DFT-r2SCAN run on tetragonal TiTa2Mo3 (space group P4/mmm) finished: bulk modulus = 216 GPa